Computed values

orthorhombic Cd3HgTe4 (Pmm2), V_Te^0 (next to 2 Cd and 2 Hg), 32-atom cell, μi = μi(pure element); SevenNet-0 (machine-learned potential); defect formation energy: 1.53 eV
tetragonal TaCo2Ni (P4/mmm), Ni_Ta^0, 32-atom cell, μi = μi(pure element); DFT (PBEsol); defect formation energy: 2.33 eV
orthorhombic Ca2VN3 (Cmc2_1), v_N^0 (5-fold site), 36-atom cell, μi = μi(pure element); r2SCAN meta-GGA; defect formation energy: 3.53 eV
hexagonal Zr2TiAl3 (P6_3/mmc), Zr_Ti^0, 36-atom cell, μi = μi(pure element); r2SCAN meta-GGA; defect formation energy: 0.59 eV
tetragonal La5InTe4 (I4/m), In_i^0, 30-atom cell, μi = μi(pure element); r2SCAN+D4; defect formation energy: 2.64 eV
InGa5AlAs7 (R3m), neutral As vacancy (site 4 of 7), 42-atom cell, from the pure elements; PET-OMat-S (machine-learned potential) (remark: doubtful: the cells may differ in a second way, such as a distortion that only some of them made, so their differences needn't come from the stated change); defect formation energy: 2.76 eV
HfV6P4 (P-6m2), neutral Hf-on-V antisite (4-fold site), 33-atom cell, from the pure elements; HSE06 hybrid DFT (remark: doubtful: it includes the strain energy of another functional's geometry); defect formation energy: 1.27 eV
triclinic HfZr3S6Se2 (P1), V_S^0 (site 3 of 6), 24-atom cell, μi = μi(pure element); vdW-DF-C09 (remark: doubtful: it includes the strain energy of another functional's geometry); defect formation energy: 4.58 eV